* Pt2Mo-type MoNi₂ (013) surface, slab: large: RPBE E_ads(H) from RPBE -0.71 eV, E_ads(S) from RPBE -2.481 eV, RPBE adsorption energy difference E_ads(H) − E_ads(S) 1.78 eV
* Pt₂Si₃ (0001) surface (P6₃/mmc), slab: large: RPBE E_ads(H) from RPBE -0.46 eV
* SrMo₅O₈ (011) surface (P2₁/c): RPBE E_ads(H) from RPBE -0.04 eV
* Ba₂Sn (001) surface (Pnma): RPBE (remark: relaxed again to a volume 9% larger than its try's) E_ads(H) from RPBE 0.02 eV, RPBE E_ad(OH) -1.44 eV, E_ads(H) − E_ads(OH) (RPBE) 1.46 eV
* Zr₉O₂N₄ (112̄3) surface (P3̄c1): RPBE E_ads(H) from RPBE -1.04 eV
* HoNiGe₃ (131) surface (Cmmm): RPBE E_ads(H) from RPBE -0.04 eV
* Ti₆ON (112̄2) surface (P3̄1c): RPBE E_ads(H) from RPBE -1.24 eV
* InAsS (P21/m), (100) surface: RPBE E_ads(H) from RPBE 0.95 eV
* ZnHfO₃ (0001) surface (R3̄): RPBE E_ads(H) from RPBE 1.14 eV
* NbWNi₆ (001) surface (Pmm2): RPBE E_ads(H) from RPBE -0.51 eV
* Ba₃CoN₃ (101̄2) surface (P6₃/m), slab: large: RPBE (remark: relaxed again to an a axis 6% longer than its try's) E_ads(H) from RPBE -0.59 eV
* MnIr5 (C2/m), (001) surface, slab: large: RPBE E_ads(H) from RPBE -0.52 eV, RPBE E_ad(CO) -1.99 eV, E_ads(H) − E_ads(CO) (RPBE) 1.46 eV
* Cu8Au (I4/mmm), (301) surface: RPBE E_ads(H) from RPBE -0.15 eV, RPBE E_ad(OH) 0.21 eV, E_ads(H) − E_ads(OH) (RPBE) -0.36 eV
* Zr2Si (I4/mcm): RPBE E_ads(H) from RPBE -0.94 eV
* Y₃RhGa₃ (201̄) surface (C2/m): RPBE E_ads(H) from RPBE -0.49 eV, RPBE E_ad(NH₂) -0.98 eV, E_ads(H) − E_ads(NH₂) (RPBE) 0.49 eV
* FeCoP (001) surface (Pnma), slab: large: RPBE E_ads(H) from RPBE -0.177 eV
* BaCu₄As₂ (0001) surface (R3̄m): RPBE E_ads(H) from RPBE -0.50 eV
* Al2SnTe (I-42d), (110) surface: RPBE E_ads(H) from RPBE 0.00 eV
* Fe13Ga3 (Pm-3m), (110) surface, slab: large: RPBE E_ads(H) from RPBE -0.68 eV, E_ads(S) from RPBE -2.33 eV, RPBE adsorption energy difference E_ads(H) − E_ads(S) 1.65 eV
* La3Pt4Al4 (Immm), (011) surface: RPBE E_ads(H) from RPBE -0.22 eV
* Ba3Au2 (R-3), (10-11) surface: RPBE (remark: relaxed again to a volume 8% larger than its try's) E_ads(H) from RPBE -0.45 eV, RPBE E_ad(NH₂) -0.81 eV, E_ads(H) − E_ads(NH₂) (RPBE) 0.36 eV
* fluorite-type CoSi2 (Fm-3m), (111) surface: RPBE E_ads(H) from RPBE -0.379 eV, RPBE E_ad(CO) -1.33 eV, E_ads(H) − E_ads(CO) (RPBE) 0.95 eV
* BiCo2O6 (P-31m), (0001) surface, slab: large: RPBE (remark: relaxed again to a volume 10% larger than its try's) E_ads(H) from RPBE -1.74 eV, RPBE E_ad(OOH) 4.50 eV, E_ads(H) − E_ads(OOH) (RPBE) -6.24 eV
* Pd3Se (Cmcm), (112) surface: RPBE E_ads(H) from RPBE -0.14 eV, RPBE E_ad(OOH) 4.026 eV, E_ads(H) − E_ads(OOH) (RPBE) -4.17 eV
* TmPd₂Si (101) surface (Pnma): RPBE E_ads(H) from RPBE -0.40 eV
* Mn₃Fe₂Ge₃ (0001) surface (P6₃/mcm): RPBE E_ads(H) from RPBE -0.52 eV, E_ads(S) from RPBE -1.45 eV, RPBE adsorption energy difference E_ads(H) − E_ads(S) 0.93 eV
* zvyagintsevite (Pd₃Pb), (111)-oriented surface: RPBE E_ads(H) from RPBE -0.51 eV
* C15 Laves phase BaPt₂ (100) surface, slab: large: RPBE E_ads(H) from RPBE -0.648 eV
* BaZnOSe (P63mc), (10-10) surface: RPBE E_ads(H) from RPBE 0.56 eV
* LiMn₂N₃ (001) surface (Cmc2₁): RPBE E_ads(H) from RPBE -0.40 eV, RPBE E_ad(OH) -0.04 eV, E_ads(H) − E_ads(OH) (RPBE) -0.36 eV
* ordered Zr₀.₅Ti₁.₅As (001) surface (I4mm), slab: large: RPBE E_ads(H) from RPBE -0.611 eV
* Pt₂Al₃ (011̄1) surface (P3̄m1): RPBE E_ads(H) from RPBE 0.13 eV